[LAK on r2SCAN geometries] non-crystalline InGaZnO4 formed by cooling at 3 kelvin per picosecond, In atom (bonded to 6 O; 3.48 Å from the defect) at an O vacancy (charge 0; the missing O was bonded to 1 Ga and 2 Zn; nearest metals Zn at 1.5 Å, Ga at 1.7 Å, Zn at 1.9 Å, Zn at 3.2 Å and Zn at 3.5 Å) (remark: such values missed their lab check, which had only other elements; a learned potential made the glass): indium-115 quadrupolar coupling C_Q = -357 MHz
[r2SCAN] low quartz (silicon(IV) oxide), P substituting for Si (PSi), spin-polarized, total moment 1 μB at charge state 0 and 0 μB at charge state -1, not the lowest-energy structure but a metastable one at charge state 0 (remark: one charge is never the lowest (negative U); such values missed their lab check): ΔE_rel at q = 0, initial geometry q = -1 = 3.19 eV, ΔE_rel at q = -1, initial geometry q = 0 = 2.33 eV